Computed values

- ZrWC2, (11-20) surface slab, slab thickness of about 9 Å, indexed in the ordered cell, W atoms nearest the surface replaced with Ta: DFT-PBEsol mean distance to the nearest neighbour 2.153 Å, height between the outermost atoms 7.975 Å, distance from a replaced site to the nearest atom of the rest of the film 2.080 Å
- Pt4GeSi(1 0 0) in C2/m, no. 12, 10.0 Å thick film: DFT-PBE density of states within about 0.2 eV of the Fermi level 0.287 states/eV per atom
- HfSn2GeO8 in P2/m, no. 10: SevenNet-l3i5 (machine-learned potential) volume 11.9 Å³ per atom
- Ti2SiO6 in C2, no. 5: rigid-ion Morse (force field) highest zone-centre vibration of the computed cell 1009 cm⁻¹, energy of mixing from SiO2 and TiO2 in the P3121 structure 15.91 meV/atom